We ran r2SCAN ΔSCF on an In atom (with a share of the trapped electrons; neighbours O at 2.11, 2.20 and 2.37 Å; nearest metal Zn at 2.81 Å; 2.67 Å from the defect) at an O vacancy holding one H (charge -1; as H on metal; the missing O was bonded to 1 In, 1 Ga and 1 Zn; nearest metals Zn at 1.6 Å, Ga at 2.1 Å, In at 2.7 Å, In at 3.6 Å and In at 3.7 Å) in low-density a-InGaZnO4 (ρ = 5.24 g/cm³) (remark: not checked against measurements; a learned potential made the glass; metals trap two of the electrons, and in HSE06 such forms are almost never as stable as charge +1; includes a lasting rearrangement of the glass; without the cell's charged background, about 0.2 eV higher per unit of positive charge) and found that its core-electron binding energy shift ΔCEBE of In 3d from the In mean in the defect-free film is -0.18 eV.
We ran HSE06 ΔSCF on r2SCAN geometries on an In atom (with a share of the trapped electrons; neighbours O at 2.13, 2.19, 2.28 and 2.61 Å; nearest metal In at 3.04 Å; 1.51 Å from the defect) at an O vacancy (charge 0; the missing O was bonded to 3 In; nearest metals In at 1.5 Å, In at 1.8 Å, In at 3.0 Å, In at 3.6 Å and In at 3.7 Å) in amorphous In2O3 (remark: not checked against measurements; a learned potential made the glass) and found that its core-electron binding energy shift ΔCEBE of In 3d from the In mean in the defect-free film is -0.14 eV.
When an In atom (neighbours O at 2.06, 2.11, 2.17, 2.20 and 2.29 Å; nearest metal In at 3.18 Å) in a-In–Ga–Zn–O with cation ratio In:Ga:Zn = 4:2:3 (sample 5, generated by quenching, no defect introduced) is calculated with LAK ΔSCF on r2SCAN geometries (remark: not checked against measurements; a learned potential made the glass), the core-electron binding energy shift ΔCEBE of In 3d from the In mean in the defect-free film is 0.13 eV.
We ran LAK ΔSCF on r2SCAN geometries on an In atom (neighbours O at 2.13, 2.16, 2.17, 2.17 and 2.64 Å; H at 1.80 Å; nearest metal In at 3.22 Å; 1.8 Å from the defect) at interstitial H (charge -1; as H on metal; nearest metals In at 1.8 Å, In at 1.8 Å, In at 3.2 Å, In at 3.3 Å and In at 3.5 Å) in amorphous In-Ga-Zn oxide (In:Ga:Zn = 10:1:1) (remark: not checked against measurements; a learned potential made the glass; usually not the lowest form at this charge; includes a lasting rearrangement of the glass; without the cell's charged background, about 0.2 eV higher per unit of positive charge) and found that its core-electron binding energy shift ΔCEBE of In 3d from the In mean in the defect-free film is -0.01 eV.
We ran r2SCAN ΔSCF on an In atom (neighbours O at 2.12, 2.14, 2.22, 2.23, 2.24 and 2.29 Å; nearest metal Ga at 3.03 Å; 3.29 Å from the defect) at interstitial H (charge +1; as a hydroxyl; nearest metals Ga at 2.4 Å, In at 2.5 Å, Ga at 2.7 Å, Ga at 2.8 Å and In at 3.2 Å) in a-In–Ga–Zn–O with cation ratio In:Ga:Zn = 2:2:1 (remark: not checked against measurements; a learned potential made the glass; without the cell's charged background, about 0.2 eV higher per unit of positive charge) and found that its core-electron binding energy shift ΔCEBE of In 3d from the In mean in the defect-free film is -0.18 eV.
When an In atom (bonded to 4 P at 2.52 Å; 7.7 Å into the In0.5Ga0.5P from the interface) in a stack of pseudomorphic In0.5Ga0.5P on GaAs(001) is calculated with PBEsol ΔSCF on HSE06 geometries (remark: atoms' shifts narrowly missed their lab check; one small model of the interface; the alloy is an ordered stand-in), the In 3d core-level shift with respect to the mean binding energy in the In0.5Ga0.5P interior is -0.01 eV, the initial-state ΔBE(In 3d) vs. mean line in the In0.5Ga0.5P interior is -0.01 eV and the core-hole screening contribution to the In 3d shift with respect to the average line in the interior of the In0.5Ga0.5P is 0.00 eV.
We ran HSE06 ΔSCF on r2SCAN geometries on an In atom (neighbours O at 2.09, 2.17, 2.21 and 2.30 Å; H at 1.80 Å; nearest metal Zn at 3.01 Å; 1.8 Å from the defect) at interstitial H (charge -1; as H on metal; nearest metals In at 1.8 Å, Zn at 2.2 Å, Zn at 2.9 Å, Zn at 2.9 Å and Ga at 3.1 Å) in a-In–Ga–Zn–O with cation ratio In:Ga:Zn = 1:3:2 (remark: not checked against measurements; a learned potential made the glass; usually not the lowest form at this charge; includes a lasting rearrangement of the glass; without the cell's charged background, about 0.2 eV higher per unit of positive charge) and found that its core-electron binding energy shift ΔCEBE of In 3d from the In mean in the defect-free film is 0.22 eV.
When an In atom (with a share of the trapped electrons; neighbours O at 2.14 and 2.20 Å; nearest metal Zn at 2.62 Å; 3.81 Å from the defect) at an O vacancy holding one H (charge -1; as H on metal; the missing O was bonded to 1 Ga and 2 Zn; nearest metals Ga at 1.9 Å, Zn at 2.0 Å, Zn at 2.5 Å, Zn at 3.5 Å and Zn at 3.6 Å) in a-In–Ga–Zn–O with cation ratio In:Ga:Zn = 1:1:4 is calculated with HSE06 ΔSCF on r2SCAN geometries (remark: not checked against measurements; a learned potential made the glass; metals trap two of the electrons, and in HSE06 such forms are almost never as stable as charge +1; includes a lasting rearrangement of the glass; without the cell's charged background, about 0.2 eV higher per unit of positive charge), the core-electron binding energy shift ΔCEBE of In 3d from the In mean in the defect-free film is -0.02 eV.
We ran LAK ΔSCF on r2SCAN geometries on an In atom (with a share of the trapped electrons; neighbours O at 2.10, 2.15, 2.25 and 2.30 Å; nearest metal In at 2.84 Å; 1.83 Å from the defect) at an O vacancy (charge 0; the missing O was bonded to 4 In; nearest metals In at 1.7 Å, In at 1.8 Å, In at 2.5 Å, Zn at 2.9 Å and In at 2.9 Å) in a-In-Zn-O (cation ratio In:Zn = 1:2) (remark: not checked against measurements; a learned potential made the glass; includes a lasting rearrangement of the glass) and found that its core-electron binding energy shift ΔCEBE of In 3d from the In mean in the defect-free film is 0.20 eV.
We ran HSE06 ΔSCF on r2SCAN geometries on an In atom (neighbours O at 2.03, 2.08, 2.20 and 2.36 Å; H at 1.86 Å; nearest metal In at 3.09 Å; 1.86 Å from the defect) at an O vacancy holding two H (charge +2; as one H on metal and a hydroxyl; the missing O was bonded to 2 In and 2 Zn; nearest metals In at 2.0 Å, Zn at 2.2 Å, In at 2.4 Å, Zn at 2.7 Å and Zn at 3.1 Å) in a-In–Ga–Zn–O with cation ratio In:Ga:Zn = 3:1:1 (remark: not checked against measurements; a learned potential made the glass; without the cell's charged background, about 0.2 eV higher per unit of positive charge) and found that its core-electron binding energy shift ΔCEBE of In 3d from the In mean in the defect-free film is 0.52 eV.
We ran HSE06 ΔSCF on r2SCAN geometries on the metal atom (of those within 4 Å) whose 1s level changes most at interstitial H (charge +1) in a-In–Ga–Zn–O with cation ratio In:Ga:Zn = 3:1:2 (remark: not checked against measurements; a learned potential made the glass; without the cell's charged background, about 0.2 eV higher per unit of positive charge; some sites aren't minima in HSE06; some sites include a lasting rearrangement of the glass) and found that its average In 3d binding energy shift of the 4 In atoms coordinated by 5 O, with respect to the In average in the defect-free film is 0.07 eV and its average In 3d binding energy shift of the 6 In atoms coordinated by 6 O, with respect to the In average in the defect-free film is 0.12 eV.
We ran r2SCAN ΔSCF on an In atom (neighbours O at 2.04, 2.06, 2.13, 2.15 and 2.27 Å; nearest metal In at 3.17 Å; 2.32 Å from the defect) at interstitial H (charge +1; as a hydroxyl; nearest metals In at 2.3 Å, In at 2.5 Å, In at 2.6 Å, Ga at 2.6 Å and In at 3.2 Å) in amorphous In-Ga-Zn oxide (In:Ga:Zn = 5:1:3) (remark: not checked against measurements; a learned potential made the glass; without the cell's charged background, about 0.2 eV higher per unit of positive charge) and found that its core-electron binding energy shift ΔCEBE of In 3d from the In mean in the defect-free film is 0.35 eV.
We ran LAK ΔSCF on r2SCAN geometries on an In atom (with a share of the trapped electrons; neighbours O at 2.18, 2.21, 2.21, 2.34 and 2.36 Å; nearest metal In at 2.90 Å; 2.64 Å from the defect) at interstitial H (charge -1; as a hydroxyl; nearest metals In at 2.6 Å, In at 2.6 Å, Zn at 2.7 Å, Zn at 2.8 Å and Zn at 3.0 Å) in a-In–Ga–Zn–O with cation ratio In:Ga:Zn = 2:1:2 (remark: not checked against measurements; a learned potential made the glass; it may ionize in a larger cell; metals trap two of the electrons, and in HSE06 such forms are almost never as stable as charge +1; includes a lasting rearrangement of the glass; without the cell's charged background, about 0.2 eV higher per unit of positive charge) and found that its core-electron binding energy shift ΔCEBE of In 3d from the In mean in the defect-free film is -0.53 eV.
We ran r2SCAN ΔSCF on HSE06 geometries on an In atom (bonded to 5 O at 2.07 to 2.29 Å; 4.8 Å into the amorphous InGaZn4O7 from the interface) in a stack of amorphous HfO2 on an amorphous InGaZn4O7 substrate (remark: atoms' shifts narrowly missed their lab check; one small model of the interface) and found that its In 3d core-electron binding energy shift (ΔCEBE), with the a-InGaZn4O7 interior average set to zero is 0.19 eV.